DFT results

We ran DFT-LDA on a (110) slab of yttrium scandium indium nitride (YScIn<sub>2</sub>N<sub>4</sub>) [P4mm] (film thickness 9.4 Å) (remark: doubtful: it includes the strain energy of another functional's geometry) and found that its surface energy γ is 1.10 J m⁻².
We ran GAM on a (11-20) slab of SrZn<sub>2</sub> intermetallic [P6<sub>3</sub>/mmc] (film thickness 8.7 Å) (remark: doubtful: it includes the strain energy of another functional's geometry) and found that its surface energy γ is 0.77 J m⁻².
We ran r2SCAN meta-GGA on a (100) slab of Co<sub>4</sub>Ni<sub>5</sub> intermetallic [I4/mmm] (film thickness 11.0 Å) and found that its surface energy γ is 2.55 J m⁻².
When a (11-20) slab of TlCdSbBr<sub>6</sub> [P312] (film thickness 14.3 Å) is calculated with r2SCAN meta-GGA, the surface energy γ is 0.12 J m⁻².
When a (11-20) slab of lanthanum nickel silicide (LaNiSi<sub>2</sub>) [R-3m] (film thickness 7.8 Å) is calculated with GGA-PBEsol, the surface energy γ is 1.36 J m⁻².
We ran SevenNet-0 (machine-learned potential) on a (100) slab of Co<sub>2</sub>NiAl<sub>5</sub> intermetallic [I4mm] (film thickness 5.9 Å) and found that its surface energy γ is 1.25 J m⁻².
We ran PET-OMAD-S (machine-learned potential) on a (001) slab of Pt<sub>2</sub>Cu intermetallic [Pnma] (film thickness 16.2 Å) and found that its surface energy γ is 1.86 J m⁻².
We ran MEAM (force field) on a (0001) slab of CoAl<sub>3</sub> intermetallic [P6<sub>3</sub>/mmc] (film thickness 11.2 Å) and found that its surface energy γ is 1.35 J m⁻².
When a (11-20) slab of nickel tin antimonide (NiSnSb<sub>2</sub>) [P3m1] (film thickness 4.1 Å) is calculated with GGA-PBEsol, the surface energy γ is 0.39 J m⁻².
When a (010) slab of titanium selenide (Ti<sub>3</sub>Se<sub>4</sub>) [C2/m] (film thickness 6.9 Å) is calculated with r2SCAN meta-GGA, the surface energy γ is 0.80 J m⁻².
We ran PET-OMat-S (machine-learned potential) on a (11-20) slab of Nb<sub>2</sub>W<sub>3</sub>Mo<sub>4</sub> intermetallic [P-3m1] (film thickness 8.9 Å) and found that its surface energy γ is 2.85 J m⁻².
We ran r²SCAN+SOC on the (100) surface of RhPt3 [I4/mmm] (7.8 Å film) (remark: doubtful: it includes the strain energy of another functional's geometry) and found that its surface energy γ is 2.16 J m⁻².
We ran SG4 on a (001) slab of Nb<sub>2</sub>Mo intermetallic [I4/mmm] (film thickness 14.6 Å) and found that its surface energy γ is 2.90 J m⁻².
We ran r2SCAN meta-GGA on the (110) surface of Pb3Sn2S3Se2 [I4mm] (11.8 Å film) and found that its surface energy γ is 0.09 J m⁻².
We ran GGA-PBEsol on a (11-20) slab of PtCuAl intermetallic [P-3m1] (film thickness 8.5 Å) and found that its surface energy γ is 1.56 J m⁻².
We ran GGA-PBEsol on a (010) slab of manganese titanium selenide (Mn<sub>2</sub>TiSe<sub>4</sub>) [Cm] (film thickness 7.0 Å) and found that its surface energy γ is 0.72 J m⁻².
We ran HSEsol on a (110) slab of Pd<sub>3</sub>Cu<sub>2</sub> intermetallic [P4/mmm] (film thickness 7.7 Å) (remark: doubtful: it includes the strain energy of another functional's geometry) and found that its surface energy γ is 1.73 J m⁻².
When the (101) surface of Fe4Pt5Ni4 [I4/m] (6.9 Å film) is calculated with PET-OMat-S (machine-learned potential), the surface energy γ is 2.37 J m⁻².
We ran SG4 on the (110) surface of Ba2Zr3O8 [C2/m] (11.5 Å film) (remark: doubtful: it includes the strain energy of another functional's geometry) and found that its surface energy γ is 0.80 J m⁻².
We ran HSE06 hybrid DFT on a (100) slab of orthorhombic SrNbO<sub>3</sub> (film thickness 8.5 Å) (remark: doubtful: it includes the strain energy of another functional's geometry) and found that its surface energy γ is 1.31 J m⁻².
We ran PET-OMAD-S (machine-learned potential) on the (10-10) surface of MgHfSn2 [R-3m] (5.7 Å film) and found that its surface energy γ is 0.95 J m⁻².
We ran r2SCAN meta-GGA on a (100) slab of ReGa<sub>3</sub> intermetallic [P4<sub>2</sub>/mnm] (film thickness 16.2 Å) (remark: doubtful: it includes the strain energy of another functional's geometry) and found that its surface energy γ is 1.81 J m⁻².
We ran HSEsol on a (100) slab of VGeSb [P4/nmm] (film thickness 7.2 Å) (remark: doubtful: it includes the strain energy of another functional's geometry) and found that its surface energy γ is 1.29 J m⁻².
We ran GGA-PBEsol on a (11-20) slab of aluminum bismuth sulfide (AlBiS<sub>2</sub>) [R-3m] (film thickness 10.5 Å) and found that its surface energy γ is 0.52 J m⁻².
When a (010) slab of HfPTe [Immm] (film thickness 11.1 Å) is calculated with HSE06 hybrid DFT (remark: doubtful: it includes the strain energy of another functional's geometry), the surface energy γ is 0.36 J m⁻².
We ran HSE06 hybrid DFT on the (10-10) surface of YNiSn [P-62m] (12.5 Å film) (remark: doubtful: it includes the strain energy of another functional's geometry) and found that its surface energy γ is 1.47 J m⁻².
We ran PET-OMAD-S (machine-learned potential) on a (11-20) slab of zirconium titanium vanadium nitride (Zr<sub>2</sub>TiVN<sub>4</sub>) [R3m] (film thickness 4.6 Å) and found that its surface energy γ is 2.70 J m⁻².
When a (010) slab of cesium silver niobium sulfide (Cs<sub>2</sub>AgNbS<sub>4</sub>) [Fddd] (film thickness 7.0 Å) is calculated with GGA-PBEsol, the surface energy γ is 0.18 J m⁻².
When the (10-10) surface of Zr6Ga2Al [P-62m] (19.5 Å film) is calculated with PET-OMAD-S (machine-learned potential), the surface energy γ is 1.73 J m⁻².
We ran r2SCAN meta-GGA on a (10-10) slab of LaCuGa intermetallic [P-62m] (film thickness 6.1 Å) and found that its surface energy γ is 1.14 J m⁻².
When a (11-20) slab of ordered In<sub>0.2</sub>Al<sub>0.8</sub>As<sub>0.2</sub>Sb<sub>0.8</sub> [R3m] (film thickness 6.5 Å) is calculated with MS1 (remark: doubtful: it includes the strain energy of another functional's geometry), the surface energy γ is 0.61 J m⁻².
We ran r²SCAN+SOC on a (010) slab of WMoIrAg intermetallic [Pmm2] (film thickness 20.2 Å) and found that its surface energy γ is 2.17 J m⁻².